First-principles data

[transition-state theory on optB88-vdW//r2SCAN+rVV10 (no better than guessing on published processes)] bare Ru(0001) surface relative to amorphous Ta2O5 with 4.7 OH nm⁻², initial uptake of dicarbonyl(cyclopentadienyl)(ethyl)ruthenium with no inhibitor, gas-phase precursor at a pressure of 10 Pa (remark: r2SCAN+rVV10 missed its lab check on sticking probabilities; first steps on ideal surfaces, not a film's selectivity; one patch of a glass that a learned potential made; the slab has a lower form; this approach missed its lab check on selectivity; uptake on Ru(0001) may be too high): base-10 logarithm of the uptake rate on Ru(0001) relative to Ta2O5 at 250 °C = 3.7, base-10 logarithm of the uptake rate on Ru(0001) relative to Ta2O5 at 350 °C = 4.1